crystal	theory	net spin moment [μB/atom]
L12 NiPd₃	PBE	0.4